We ran PBE on yttrium copper gallium germanide (Y4Cu3Ga2Ge3) (#187) and found that its volumetric mass density is 6.25 g/cm3, its formation energy with respect to competing phases is 62 meV/atom, its cohesive energy of the solid is 4.28 eV per atom and its electronic density of states at the Fermi level N(EF) is 0.53 per eV per atom. When hexagonal InGaO3 (#194) is calculated with r2SCAN, the volumetric mass density is 6.71 g/cm3, the formation energy with respect to competing phases is -2 meV/atom and the cohesive energy of the solid is 4.72 eV per atom. When strontium manganese oxide (SrMn7O12) (#204) is calculated with r2SCAN, the volumetric mass density is 5.45 g/cm3, the formation energy with respect to competing phases is -18 meV/atom, the cohesive energy of the solid is 5.15 eV per atom and the electronic density of states at the Fermi level N(EF) is 0.13 per eV per atom. When scandium sesquioxide (Sc2O3) (#12) is calculated with PBE, the volumetric mass density is 3.47 g/cm3, the formation energy with respect to competing phases is 122 meV/atom and the cohesive energy of the solid is 6.95 eV per atom. In the lab, Sc2O3 (Ia-3) shows a density of 3.864 g/cm³ (powder, given as specific gravity) and a cohesive energy of 7.07 eV per atom (heats of formation). We ran r2SCAN on strontium manganese oxide (Sr5MnO7) (#123) and found that its volumetric mass density is 5.18 g/cm3, its formation energy with respect to competing phases is 6 meV/atom and its cohesive energy of the solid is 5.33 eV per atom. We ran r2SCAN+U on lithium nickel fluoride (LiNiF4) (#5) and found that its volumetric mass density is 3.77 g/cm3 and its formation energy with respect to competing phases is 33 meV/atom. We ran r2SCAN on manganese chromium tantalum oxide (Mn2CrTaO6) (#146) and found that its volumetric mass density is 6.72 g/cm3, its formation energy with respect to competing phases is 42 meV/atom and its cohesive energy of the solid is 5.96 eV per atom. We ran r2SCAN on gadolinium rhodium hydride (GdRh5H4) (#1) and found that its volumetric mass density is 9.92 g/cm3, its cohesive energy of the solid is 4.29 eV per atom and its electronic density of states at the Fermi level N(EF) is 0.55 per eV per atom.